compound & case & theory & remark & electron affinity [eV] \\
\hline
HfS2Se2Zr & freestanding sheet & r2SCAN meta-GGA & - & 5.1 \\
Pt3Se4Te2 & substitutional bismuth on the platinum site (Bi_Pt) (next to 3 Se and 3 Te) in a sheet, 1 in 9 & DFT-LDA & doubtful & 5.0 \\